DFT results

compound; case; functional; remark; result
bond scission of adsorbed AlHF that gives AlF* and H* on ruthenium (0001); -; optB88-vdW//rev-vdW-DF2; this method puts whole depositions too far uphill; reaction energy with each species adsorbed separately -0.05 eV
Mo(110) (clean surface); "reaction Mo(MeCp)(CO)2(NO) → O* + C8H7MoNO2* (Mo(MeCp)(CO)2(NO) = dicarbonyl(methylcyclopentadienyl)(nitrosyl)molybdenum) at a full inhibitor layer of butanethiol (bound by BuSH → C4H9S* + ½ H2; 5.9 per nm²), less one molecule per cell,, 1.54 nm² surface unit cell"; rev-vdW-DF2//r2SCAN+rVV10; "not checked against measurements; the inhibitors move aside, over an unknown barrier"; ΔE_rxn (separated reactants → adsorbed products) -3.98 eV